DFT results

In the lab, In2O3 (Ia-3) shows an electron affinity of 4.5 eV.
Task: estimate the r2SCAN+rVV10 result for the (0001) surface of corundum-type In2O3 (R-3c) (12.3 Å film).
Answer: CBM depth below vacuum 4.9 eV